Calculated properties

| Compound | Space group | System | Functional | Remark | Result |
|---|---|---|---|---|---|
| amorphous LaAlO3 | - | Bi on La's site, mean over sites | hybrid DFT (HSE06) | this method failed its lab check; a learned potential made the glass; only 1 of 6 sites gave a value | effective electron–electron correlation energy U (charge state +1) -0.59 eV |
| Sr2Ag2F7 | C2/m | - | r2SCAN shifted to the HSE06 gap | - | refractive index at a wavelength of 589 nm 1.15 |
| Pt2Cu5B | Pbam | - | DFT (r2SCAN) | - | EFG tensor eigenvalue V_zz for Pt -13.4 ×10²¹ V/m²; platinum electric field gradient (EFG) asymmetry parameter 0.52 |
| HfAs2O7 | P2_1/c | substitutional niobium on the hafnium site, defect formation energy minimized over growth conditions | r2SCAN with HSE06 band edges | further charges may be stable | defect formation energy at mid-gap 0.27 eV |